Calculated properties

F,H-passivated AlN(10-10) (1 F per outermost Al, 1 H per outermost N), recoil ejection of F from the surface, 0.93 nm² slab at 0 K, outermost F launched along the outward normal, 1 bond to substrate Al / r²SCAN molecular dynamics (remark: not checked against measurements) / threshold recoil energy: 7.84 eV / ratio of the threshold recoil energy to the frozen-atom removal energy: 1.09
amorphous 3:1:1 indium-gallium-zinc oxide, O atom (neighbours In at 2.07 Å (which has 4 O), Zn at 2.08 Å (4 O), In at 2.16 Å (6 O), In at 2.21 Å (6 O)), undefected host, quenched structure no. 7, broadening width 1 eV, energies corrected to reproduce the experimental peak in ZnO / r²SCAN with half a core hole (remark: not checked against measurements; a learned potential made the glass) / peak cross-section of the O K-edge absorption (1st of 3 peaks): 1.20 Mb / peak cross-section of the O K-edge absorption (2nd of 3 peaks): 0.78 Mb / peak cross-section of the O K-edge absorption (3rd of 3 peaks): 0.80 Mb
amorphous 1:1:2 indium-gallium-zinc oxide, Zn atom (bonded to 5 O; to 3 O without the defect; 3.83 Å from the defect) at an O vacancy (charge 0; the missing O was bonded to 2 In and 1 Ga; nearest metals Ga at 1.5 Å, In at 1.7 Å, In at 2.2 Å, Ga at 3.3 Å and Ga at 3.5 Å) / LAK on r²SCAN geometries (remark: such values missed their lab check; a learned potential made the glass) / quadrupole coupling C_Q of ⁶⁷Zn: 26.5 MHz
regular Hf–O bond near the HfO2/Ge(001) interface, 1.8 Å into the amorphous HfO2 from interface 1, the upper (001) face of Ge against HfO2, total charge 0, reaction: among the atoms of Hf-O + H2O, a step that breaks Ge-Ge, O-Hf, O-Hf, Hf-O and O-H and forms Ge-O, Hf-O, Hf-O and O-H / RPBE + transition-state theory with a kT/h prefactor (remark: one path at one site in one model; a more direct path may be much lower; an end point may not be fully relaxed; the path dips below its start; r2SCAN's zero-point terms may not suit the hybrids; not checked against measurements) / log10 of the zero-point-corrected forward rate per second (at 125 °C): -6.6 / log10 of the zero-point-corrected forward rate per second (at 400 °C): 1.6
3C-GaP, Pd incorporated on the Ga sublattice, spin magnetic moments of 1 and 0 μB in charge states -2 and -3, respectively / DD-r²SCAN + one-dimensional multiphonon theory with HSE06 coupling (remark: such values missed their lab check badly, and real capture can be far faster) / direct multiphonon capture cross-section at 300 K (electron capture at charge -2): 6.4e-19 cm²
Co diffusion within the Σ5 symmetric tilt grain boundary with (310) boundary plane and [001] tilt axis in fcc Rh / r2SCAN (remark: this method missed its lab check) / energy of the substitutional Co above the most stable state of Co there: 0.00 eV / energy of the pair of substitutional Co and a vacancy on Rh sites above the most stable state of Co there: 1.32 eV / energy of the Co interstitial or interstitialcy above the most stable state of Co there: 0.43 eV
monoclinic ZrO2 in P21/c, No. 14, defect pair of Ti incorporated on the Zr sublattice and an O interstitial, charge +1, spin 1/2, about C1 symmetry, nucleus: O with 2 Zr at 2.06 to 2.08 Å and 1 Ti at 2.10 Å, 3.2 Å from the atom with the most spin / HSE06 / isotropic ¹⁷O hyperfine coupling a: -4.25 MHz / axial ¹⁷O hyperfine coupling b (A∥ = a + 2b): -2.87 MHz / net spin on the atom (in its Voronoi cell): 0.016 electrons / net s spin on the atom (in its PAW sphere): 0.001 electrons / net p spin on the atom (in its PAW sphere): 0.014 electrons
reaction Si2H6* + F* → SiH3SiH2* + HF* on Mo(321) precovered with 10.8 F per nm², 1.11 nm² surface supercell / RPBE//rev-vdW-DF2 (remark: not checked against measurements; an adsorbate has partly split; an adsorbed state may be short-lived; it may split as it lands) / reaction energy (each species adsorbed separately): -0.06 eV
the product complex of the gas-phase ligand exchange GeCl3CH3 + Al(CH3)3 → GeCl2(CH3)2 + Al(CH3)2Cl, singlet / r²SCAN-D4//ωB97X-D3(BJ) (remark: not checked against measurements) / enthalpy at 298 K relative to the separated reactants: -154.0 kJ/mol
amorphous InZnO_x (In/Zn = 1/2), 11 non-hydroxyl O atoms (those within 4 Å of the defect) at interstitial H (charge +1; as a hydroxyl; nearest metals In at 2.5 Å, In at 2.5 Å, In at 2.6 Å, In at 2.7 Å and In at 3.5 Å) / r2SCAN (remark: not checked against measurements; a learned potential made the glass; includes a lasting rearrangement of the glass; without the cell's charged background, about 0.2 eV higher per unit of positive charge) / mean initial-state O 1s binding-energy shift (relative to the same atoms without the defect): 0.08 eV
gas-phase protolysis Co(EtCp)2 + CH3OH → Co(CH3O)(EtCp) + EtCpH, EtCpH: 1-ethylcyclopentadiene / ωB97M-V//ωB97X-D3(BJ) / Eckart tunneling factor at the highest transition state (100 °C, quartet path): 1 / Eckart tunneling factor at the highest transition state (200 °C, quartet path): 1 / Eckart tunneling factor at the highest transition state (300 °C, quartet path): 1 / Eckart tunneling factor at the highest transition state (400 °C, quartet path): 1
one adsorbed Cl atom on an Pd(100) substrate / RPBE (remark: not checked against measurements; the slab's magnetism may be an artefact) / adsorption energy from the free atom (negative if bound): -2.897 eV
gaseous B(NH2)(NHtBu)2, name: aminobis(tert-butylamino)borane / ωB97M-V//ωB97X-D3(BJ) (remark: not checked against measurements) / adiabatic ionization energy: 7.73 eV
bare Cu2O(111), ordered monolayer of the amine C10H6F17N (R-NH2 → RNH2*, R = 1H,1H,2H,2H-perfluorodecyl), 2.15 molecules per nm², 2 per cell / BEEF-vdW on rev-vdW-DF2 geometries (remark: this kind of calculation missed its lab check; such changes were mostly too negative; a non-stoichiometric surface may be more stable; includes a rearrangement of the surface) / change in work function on coating (the step in the vacuum level, with no band bending): -1.33 eV
hydroxylated monoclinic-phase HfO2 (-111) bearing 2.3/nm² terminal OH and 2.3/nm² bridging OH, ordered monolayer of the silanetriol C4H12O3Si (O-H* + R-Si(OH)3 → O-Si(OH)2R* + H2O, R = butyl) / rev-vdW-DF2 (remark: this kind of calculation missed its lab check; the silanes aren't cross-linked; at one density or more, protons moved, so the layer isn't quite the equation's product; at one density or more, includes a rearrangement of the surface) / packing density with the lowest energy per molecule (out of 2.29 and 4.58): 2.29 molecules/nm²
interstitial H atom at the TiN(111)/C54-TiSi2(001) coincidence interface with N termination on the TiN side, 1.38 nm² per solute atom, 7:19 coincidence of surface unit cells, 4.2° in-plane rotation, strain in TiN of -3.1% and -3.6%, a-axis shortest and c-axis longest / r2SCAN (remark: not checked against measurements; an idealized interface, with no sites tried inside the TiN; the fracture surfaces are metastable; the host has moments that may be an artifact; the conductor would break within itself first) / free-surface segregation energy from an interstitial site in bulk TiSi2 (negative if bound) (solute on the TiSi2 fracture surface): -1.71 eV
bare β-Ga2O3 (010) surface, C atom (bonded to 2 O and C, and to O of the surface) of intact adsorbed acetic acid, adsorbed at an areal density of 0.73/nm² / r²SCAN ΔSCF on r²SCAN+rVV10 geometries (remark: its lab check passed, but had no case like this; the surface is metastable, as it has a lower form; at best metastable, as a reacted form is lower; a bond of the surface opens) / core-level C 1s binding energy (from the vacuum level of the adsorbate-free surface, calibrated to one measured line): 294.73 eV
amorphous In-Ga oxide (In:Ga = 1:5), O atom (bonded to 3 Ga; 2.86 Å from the defect) at an O vacancy (charge +2; the missing O was bonded to 3 Ga; nearest metals Ga at 1.8 Å, Ga at 1.9 Å, Ga at 3.3 Å, Ga at 3.5 Å and Ga at 3.6 Å) / LAK on r²SCAN geometries (remark: such values missed their lab check; a learned potential made the glass; includes a lasting rearrangement of the glass) / quadrupole coupling C_Q of ¹⁷O: 5.58 MHz
supported Sb_4 cluster on θ-TaN(0001) terminated by a complete NH layer at the next N positions, putative global minimum, unreacted with the surface / PBEsol (remark: the same calculation in r2SCAN+rVV10 missed its lab check; an idealized termination) / binding energy per atom against isolated adatoms (positive if bound): 1.78 eV / energy to detach one atom as an isolated adatom: 3.13 eV / binding energy per atom against free atoms (positive if bound): 2.69 eV / energy to split into adsorbed clusters of 2 and 2 atoms: 3.09 eV
diamond (C), Nb substitutional, charge -1, spin 1, about Td symmetry, nucleus: C with 4 C at 1.54 to 1.56 Å, 2.96 Å from the atom with the most spin, mean of 12 alike / r²SCAN on HSE06 geometries / net spin on the atom (in its Voronoi cell): 0.006 electrons
reaction Si3H8* → SiH3SiH2* + SiH3* on Si-terminated PtSi(011) (axes b < a < c) precovered with 6.3 Cl per nm², 1.58 nm² surface supercell / RPBE//rev-vdW-DF2 (remark: the clean surface was searched harder than the layer) / energy of the transition state less that on the clean surface, both relative to the gas: 2.00 eV
HCHO* → CH2* + O* on Ru(0001) precovered with 2.9 PF3/nm², 1.02 nm² surface supercell / optB88-vdW//rev-vdW-DF2 (remark: the same calculation in rev-vdW-DF2 missed its lab check on clean surfaces' barriers) / activation barrier from the adsorbed reactant: 0.86 eV / reverse activation barrier from the separately adsorbed products: 1.81 eV / energy of the transition state less that on the clean surface, both relative to the gas: -0.01 eV
(111) face of bare platinum, ordered monolayer of the phosphonic acid C7H9O3P (R-PO(OH)2 → RPO3H* + ½ H2, R = benzyl), 4.28 molecules/nm², 2 per cell / optB88-vdW on rev-vdW-DF2 geometries (remark: not checked against measurements; noisy by about 0.05 eV) / work function of the uncoated surface: 5.99 eV
BN in F-43m, Cr on B's site, charge +1, spin 1, about Td symmetry, nucleus: N with 3 B at 1.56 Å and 1 Cr at 1.77 Å, 1.77 Å from the atom with the most spin, mean of 4 alike / PBEsol on HSE06 geometries / isotropic ¹⁴N hyperfine coupling a: -3.29 MHz / axial ¹⁴N hyperfine coupling b (A∥ = a + 2b): -0.79 MHz / quadrupole coupling eQVzz/h of ¹⁴N: -0.55 MHz / net spin on the atom (in its Voronoi cell): 0.005 electrons
dimerized (100) surface of Si0.5Ge0.5 with (2×1) periodicity and one chlorine atom adsorbed on each dimer atom, F atom (bonded to Si of the surface) of reacted XeF2 (split into Xe (with no bond to the surface), F (on Ge and Si) and F (on Si)), adsorbed at an areal density of 0.82/nm² / r²SCAN ΔSCF on r²SCAN+rVV10 geometries (remark: its lab check passed, but had no case like this; one random arrangement of the alloy; other products may be lower) / core-level F 1s binding energy (from the vacuum level of the adsorbate-free surface, calibrated to one measured line): 690.75 eV
Sc(N(CH3)2)3 adsorbed on Al/Sc-terminated Al3Sc(111) precovered with 6.9 CH3 per nm², 2.03 nm² surface supercell / r²SCAN+rVV10//rev-vdW-DF2 (remark: the same calculation in rev-vdW-DF2 missed its lab check on clean surfaces; it binds differently on the clean surface) / change in adsorption energy from the clean surface (positive if weaker): 1.63 eV
Mo-doped rutile GeO2 (P42/mnm) with 2.08% of the Ge sites substituted (7.5×10²⁰ cm⁻³), neutral dopants arranged periodically, fixed undoped r2SCAN cell, without spin-orbit interaction / LAK on r²SCAN geometries (remark: not checked against measurements) / calculated mean energy of the third-lowest majority-spin impurity band in the gap (above the valence band edge): 2.83 eV / calculated bottom of the third-lowest majority-spin impurity band in the gap (above the valence band edge): 2.82 eV / calculated top of the third-lowest majority-spin impurity band in the gap (above the valence band edge): 2.83 eV / filling of the third-lowest majority-spin impurity band in the gap: 0.0 % / share on Mo of the third-lowest majority-spin impurity band in the gap: 77 % / share on Mo's neighbors of the third-lowest majority-spin impurity band in the gap: 19 %
4H-SiC, Ir interstitial defect, 4H polytype, charge 0, spin 1/2, about C1 symmetry, nucleus: Ir with 3 C at 1.93 to 2.15 Å and 5 Si at 2.14 to 2.60 Å, part of the defect, 1.93 Å from the atom with the most spin / PBEsol on HSE06 geometries (remark: transition-metal guests' couplings missed their lab check; the orbital term is left out, and may be large; the isotropic part lacks core polarization) / axial ¹⁹³Ir hyperfine coupling b (A∥ = a + 2b): -9.66 MHz
gas-phase oxidative addition of CH4 to IrH(PF3)3 to form IrH2(CH3)(PF3)3 / ωB97X-D3(BJ) / C-H distance (broken bond, in the product): 2.58 Å / C-H Mayer bond order (broken bond, in the product): 0.04 / Ir-C distance (new bond in the product): 2.17 Å / Ir-C Mayer bond order (new bond in the product): 0.78 / Ir-H distance (new bond in the product): 1.62 Å / Ir-H Mayer bond order (new bond in the product): 0.78
hydroxylated α-cristobalite SiO2(101) (single silanols, 4.9 OH/nm²), band of the O-H stretch of OH bonded to Zn (one mode per cell) at the reacting site before the step Zn-O-H* + Hf(NMe2)4 → Zn-O-Hf(NMe2)3* + HNMe2 (earlier: ZnMe2 binds at O-H and loses Me as CH4, then H2O replaces the grafted group's Me with OH, releasing CH4), 1.6 nm² supercell / PBEsol (remark: not checked against measurements) / infrared intensity (per cell, field normal to the surface): 4.5 km/mol
surface step Co(CO)3(NO)(ads) → Co(CO)3(ads) + NO(ads) on Al/Co-terminated CoAl(110) with a preadsorbed C2H5 coverage of 3.3 nm⁻², 0.91 nm² surface supercell / harmonic transition-state theory on RPBE//rev-vdW-DF2 (remark: the barrier may be too high, as the path starts above the reactants' lowest state; the program warned about an electronic state; may be too fast, as any rise to the separated fragments isn't counted) / log10 of the forward rate constant in s⁻¹ (200 °C): 6.5 / log10 of the forward rate constant in s⁻¹ (300 °C): 7.8 / log10 of the forward rate constant in s⁻¹ (400 °C): 8.6 / log10 of the reaction probability per collision from the gas (300 °C, if the layer doesn't block it): -3.0
diamond-cubic Ge in Fd-3m, N on Ge's site next to a vacancy of Ge, at the measured lattice, charge 0, spin 1/2, about Cs symmetry, nucleus: Ge with 4 Ge at 2.45 to 2.46 Å, 4.13 Å from the atom with the most spin / DD-PBE0 on HSE06 geometries (remark: probably depends on the cell's size; sensitive to the k-mesh) / net spin on the atom (in its Voronoi cell): 0.033 electrons